optB88-vdW//rev-vdW-DF2 run on the reaction cyclo[CH2CH2CH2CH2CH2CH]* → cyclo[CH2CH2CH2CH2CHCH]* + H* on Ir(100) (remark: the same calculation in rev-vdW-DF2 missed its lab check) finished: activation energy from the adsorbed reactant = 0.42 eV
PBEsol ΔSCF on r2SCAN+rVV10 geometries run on bare a-HfO2, Br atom (bonded to Hf of the surface) of reacted HBr (split into Br (on Hf) and H (on O)), adsorbed at an areal density of 0.84/nm² (remark: not checked against measurements; one small patch, and a learned potential made the glass; other products may be lower) finished: EB(Br 3d5/2) − EB(Br 3d5/2, Br bonded to H in HBr gas) = -3.43 eV
DD-PBE0 on HSE06 geometries run on hafnon (HfSiO4), Mn_Hf, charge -1, spin 2, about C2v symmetry, nucleus: O with 1 Si at 1.64 Å, 1 Mn at 1.97 Å and 1 Hf at 2.28 Å, 1.97 Å from the atom with the most spin, mean of 2 alike (remark: the sign means little, as η is near 1) finished: CQ(¹⁷O) = -4.58 MHz
r²SCAN run on In2O3 in the amorphous state, O atom (bonded to 3 In; 3.54 Å from the defect) at an O vacancy (charge 0; the missing O was bonded to 4 In; nearest metals In at 1.8 Å, In at 1.9 Å, In at 2.2 Å, In at 2.9 Å and In at 3.5 Å) (remark: not checked against measurements; a learned potential made the glass; it may ionize in a larger cell; with the core hole its sign may differ) finished: initial-state oxygen 1s core-electron binding energy minus its mean value in the film without defects = -0.29 eV, defect-induced initial-state shift in the O 1s binding energy of the same atom = -0.11 eV